We ran rev-vdW-DF2//r²SCAN+rVV10 on the reaction [C5HF6O2]* + Ru(EtCp)2 → EtCp* + [C5HF6O2]Ru(EtCp)* (Ru(EtCp)2 = bis(ethylcyclopentadienyl)ruthenium) at a full inhibitor layer of hexafluoroacetylacetone (enol) (bound by Hhfac → C5HO2F6* + ½ H2; 2.8 per nm²) on bare TiN(100) surface (1.78 nm² cell) (remark: not checked against measurements; from a constrained structure, not a true saddle; its electronic state is in doubt) and found that its transition-state energy relative to the separated reactants is 8.41 eV and its activation barrier from the adsorbed state is 8.93 eV.
We ran harmonic transition-state theory on rev-vdW-DF2 on CH$_{3}$NHC(ads) → CH$_{2}$NHC(ads) + H(ads) on the Ru(10$\bar{1}$1) surface (remark: this method missed its lab check on barriers) and found that its 200 °C forward rate constant, log10(k/s⁻¹) is 5.9, its 300 °C forward rate constant, log10(k/s⁻¹) is 7.1, its 400 °C forward rate constant, log10(k/s⁻¹) is 7.9 and its lg(k$_{rev}$/s⁻¹) at 300 °C, site-normalised, unit coverages is 6.4.
When an O atom (in C4H10OSi; bonded to C and Si; accepting an H bond from O) of the adsorbed product of the step O-H* + O-Si(nPr)(OMe)2* → (O)2Si(nPr)(OMe)* + MeOH (earlier: Si(nPr)(OMe)3 binds at O-H and loses OMe as MeOH) on amorphous SiO2 with 4.1 OH per nm² (coverage 0.69 per nm²) is calculated with HSE06 ΔSCF on r²SCAN+rVV10 geometries (remark: its lab check passed, but had no case like this; one small patch, and a learned potential made the glass; the surface is metastable, as it has a lower form; the product may have lower forms), the O 1s core-electron binding energy (CEBE) from the adsorbate-free substrate's vacuum level on a scale anchored to one measured line is 538.45 eV and the ΔE$_{B}$(O 1s) relative to the substrate line is 0.28 eV.
We ran r²SCAN+rVV10 on a 5-atom Co cluster on Ir(111) (lowest heaped or upright form) and found that its r$_{min}$(Co-Co) within the cluster is 2.34 Å, its minimum distance to surface Ir atoms is 2.40 Å, its net Bader charge of the cluster is 1.29 e, its Hirshfeld-partitioned net spin moment on the supported cluster is 10.7 Bohr magnetons and its adhesion energy of the cluster to the support, without cluster relaxation energy (positive = attractive) is 11.03 eV.
When a suspended (100)-oriented film, 1.1 nm in thickness, of cubic CoSi (cobalt monosilicide) (P2$_{1}$3) (20 atomic layers, both faces Co/Si-terminated and cut 0.87 Å above the next Co/Si layer, with 5.2 H atoms/nm² adsorbed in an ordered layer on the top face, 300 K, current along the more conductive in-plane <100> axis, by projection on atomic spheres) is calculated with r2SCAN meta-GGA (remark: magnetic here, unlike the bulk, perhaps spuriously; functionals differ widely on its moments), the proportion of the total ballistic conductance G$_{bal}$ in atomic plane 12 from the top (a plane of cobalt) is 7.5 %, the proportion of the total ballistic conductance G$_{bal}$ in atomic plane 13 from the top (a plane of cobalt) is 7.8 %, the proportion of the total ballistic conductance G$_{bal}$ in atomic plane 14 from the top (a plane of silicon) is 0.8 %, the proportion of the total ballistic conductance G$_{bal}$ in atomic plane 15 from the top (a plane of silicon) is 0.7 %, the proportion of the total ballistic conductance G$_{bal}$ in atomic plane 16 from the top (a plane of cobalt) is 7.8 % and the proportion of the total ballistic conductance G$_{bal}$ in atomic plane 17 from the top (a plane of cobalt) is 17.9 %.
When the reaction AlCpI2* → AlCpI* + I* on Al/Sc-terminated Al3Sc(111) is calculated with r²SCAN+rVV10//rev-vdW-DF2 (remark: this method puts whole depositions too far uphill), the reaction energy with each species adsorbed separately is -0.15 eV.
We ran r²SCAN+rVV10//rev-vdW-DF2 on the reaction NH2* → NH* + H* on Rh(111) precovered with 7.9 NH per nm² (1.01 nm² cell) (remark: not checked against measurements; the layer rearranges into a higher form than its reference, and a lower one may exist; the slab's lower magnetic state isn't used) and found that its reaction energy with each species adsorbed separately is 0.49 eV.
When monolayer SnS in the SnS-type structure (at +1% biaxial strain, relaxed from a polar start) is calculated with DFT (PBEsol) (remark: not checked against measurements), the armchair-direction 2D stress (positive in tension) is 0.44 N/m and the normal component of the 2D stress tensor along zigzag (tension-positive convention) is 0.63 N/m.
We ran r²SCAN with half a core hole on an O atom (neighbours Zn at 1.90 Å (which has 3 O), Zn at 2.00 Å (4 O), Zn at 2.01 Å (4 O), In at 2.18 Å (6 O)) in amorphous InGaZnO$_{4}$ (defect-free, quenched sample 8, 1 eV broadening, energy scale calibrated to ZnO's measured peak) (remark: such values missed their lab check; a learned potential made the glass) and found that its O K-edge onset energy (σ = 0.25 Mb) is 531.90 eV, its O K-edge XAS intensity-weighted average energy (IWAE, 528–548 eV) is 538.87 eV, its location of the 1st of 3 maxima in the O K-edge absorption cross-section is 533.5 eV, its photon energy of O K-edge absorption peak 2 of 3 is 537.4 eV and its hν at O K-edge XAS peak 3 of 3 is 543.5 eV.
We ran PBEsol ΔSCF on HSE06 geometries on an N atom (bonded to 1 Si at 1.84 Å, 1 Al at 1.91 Å and 2 Ga at 1.98 to 2.06 Å; 5.1 Å from the defect's centre; 0.7 Å into the Al0.25Ga0.75N from the interface at the N face (000-1) of Al0.25Ga0.75N) at an N vacancy (charge +3; 1.8 Å into the amorphous Si3N4 from the interface at the N face (000-1) of Al0.25Ga0.75N) in a stack of Si$_{3}$N$_{4}$/Al$_{0.25}$Ga$_{0.75}$N (polar faces) (remark: atoms' shifts narrowly missed their lab check; one small model of the interface) and found that its N 1s BE shift (reference: mean line position inside defect-free Al$_{0.25}$Ga$_{0.75}$N) is 1.42 eV, its N 1s initial-state shift with respect to the average binding energy in the interior of the Al$_{0.25}$Ga$_{0.75}$N without the defect is 1.40 eV and its total N 1s BE shift minus its initial-state part (ref. mean line inside defect-free Al$_{0.25}$Ga$_{0.75}$N) is 0.02 eV.
When a Ti interstitial in monoclinic hafnium oxide (charge +3, spin 1/2, about C1 symmetry, nucleus: Ti with 6 O at 1.89 to 2.67 Å and 2 Hf at 2.57 to 2.69 Å, part of the defect and with the most spin) is calculated with PBEsol on HSE06 geometries (remark: not checked against measurements), the ⁴⁷Ti quadrupolar coupling constant is 97.2 MHz.
We ran r2SCAN meta-GGA on cubic C (carbon) (Fd$\bar{3}$m) (under a constant hydrostatic pressure of 8 GPa, in tension along [111], other stresses relaxed, stress and strain counted from the hydrostatic state) and found that its separation of the neighboring carbon atoms pulled apart most under tensile loading to 12.5% strain is 1.774 Å, its separation of the neighboring carbon atoms pulled apart most under tensile loading to 13.2% strain is 1.794 Å, its separation of the neighboring carbon atoms pulled apart most under tensile loading to 13.8% strain is 1.809 Å, its separation of the neighboring carbon atoms pulled apart most under tensile loading to 14.4% strain is 1.829 Å and its separation of the neighboring carbon atoms pulled apart most under tensile loading to 15% strain is 1.856 Å.
We ran r²SCAN + spin-orbit coupling on hexagonal close-packed osmium (remark: not checked against measurements) and found that its product of bulk resistivity and electron mean free path for current along a, with constant mean free path is 6.90 ×10⁻¹⁶ Ω m², its (ρ₀λ)_c, constant mean free path is 4.50 ×10⁻¹⁶ Ω m² and its ρλ averaged over directions at constant λ is 5.86 ×10⁻¹⁶ Ω m².
We ran transition-state theory on ωB97M-V//r²SCAN+rVV10 on the reaction O-H* + SiMe3(NMe2) → O-SiMe3* + HNMe2 (SiMe3(NMe2) = (dimethylamino)trimethylsilane) on amorphous Ta2O5 with 4.7 OH per nm² (1.27 nm² cell, gas at 10 Pa) (remark: r2SCAN+rVV10 missed its lab check on sticking probabilities; a lower path may exist; one patch of a glass that a learned potential made; the slab has a lower form; with estimated vibrations) and found that its Arrhenius activation energy of the surface reaction starting from the adsorbed state at 250 °C is 0.75 eV, its log k (base 10, k in s⁻¹) for the surface reaction from the adsorbed state at 250 °C is 7.4, its log10 k$_{r}$ (reverse reaction, k$_{r}$ in s⁻¹) at 250 °C is 4.5 and its log10 of the reaction probability at 250 °C is -0.2.
When a complex of a H interstitial and a C dopant on an O site in monoclinic zirconia (P2$_{1}$/c) (charge -1, at a 4-fold site of O, C1 symmetry, local vibrational mode: the highest of 2, mainly a stretch of C-H) is calculated with RPBE at r²SCAN's lattice (remark: the structure may be metastable in r2SCAN), the ω$_{harm}$ is 2910 1/cm.
We ran PBE0-D3(BJ)//ωB97X-D3(BJ) on the gas-phase dissociative electron attachment e⁻ + AlH2(nBu) → AlH(nBu)⁻ + H (remark: not checked against measurements) and found that its thermochemical threshold at 0 K is 2.54 eV.